First-principles data

compound, symmetry, case, theory, surface energy [J/m²]
Au3In2Sb (010) surface, "Cmcm, #63", 7.4 Å slab, PET-OMat-S (machine-learned potential), 0.45